r²SCAN+rVV10 predicts that a tetragonal TaO2(110)/monoclinic MgMoO4(110) stack (remark: this method failed a lab check: work of separation) has a work of separation W_sep of 0.75 J/m².

r²SCAN+rVV10 gives an α-Ga(100)/hexagonal MgTe(10-10) stack (remark: this method failed a lab check: work of separation) a work of separation W_sep of 0.59 J/m².